formula	space group	case	theory	result	experimental value
rock-salt CdS	Fm-3m	-	PBE+D3(BJ)	theoretical bandgap 0.25 eV	CdS (hexagonal, P63mc): band gap = 2.42 eV
NbV2MoS6	R3	+0.5% biaxial strain in the (0001) plane	PBEsol	net magnetization 0.07 μ_B/atom	-